First-principles data

## Cu (Fm-3m), (111) cleavage through a layer of substitutional Ti on Cu sites, Γ_Ti = 4.52 nm⁻² (1 per 4 primitive 2D cells), cell charge q = 0, cleaved between atomic planes spaced by 2.06 Å
r2SCAN+rVV10 on r2SCAN geometries results
remark: not checked against measurements
energy per unit cross-sectional area to cleave into two relaxed surfaces: 3.62 J/m2

## Al (Fm-3m), (111) cleavage through a layer of substitutional Ni on Al sites, Γ_Ni = 3.63 nm⁻² (1 per 4 primitive 2D cells), cell charge q = 0, cleaved between atomic planes spaced by 2.30 Å
r2SCAN meta-GGA results
remark: not checked against measurements
energy per unit cross-sectional area to cleave into two relaxed surfaces: 1.983 J/m2

## Co (P6₃/mmc), (0001) cleavage through a layer of substitutional P on Co sites, Γ_P = 4.78 nm⁻² (1 per 4 primitive 2D cells), cell charge q = 0, cleaved between atomic planes spaced by 1.98 Å
r2SCAN on rescaled PBEsol geometries results
remark: not checked against measurements
energy per unit cross-sectional area to cleave into two relaxed surfaces: 3.55 J/m2

## TaN (P-6m2), (0001) cleavage, WC-type, cleaved between atomic layers 1.44 Å apart to give Ta- and N-terminated surfaces
r2SCAN+rVV10 on r2SCAN geometries results
remark: not checked against measurements; may be of another magnetic state; r2SCAN probably overstates the clean faces' magnetism
relaxed work of separation W_sep in the 1×1 surface cell (both surfaces combined): 8.98 J/m2
unrelaxed work of separation (both surfaces combined): 12.44 J/m2
rigid-block cohesive strength estimated at the separation of maximum traction in r2SCAN: 96.1 GPa

## RuSi (Pm-3m), (110) cleavage, interlayer spacing 2.06 Å at the cut, mixed Ru/Si termination on both faces
RPBE on rescaled r2SCAN geometries results
remark: not checked against measurements
relaxed work of separation W_sep in the 1×1 surface cell (both surfaces combined): 2.87 J/m2
unrelaxed work of separation (both surfaces combined): 3.14 J/m2
rigid-block cohesive strength estimated at the separation of maximum traction in r2SCAN: 27.4 GPa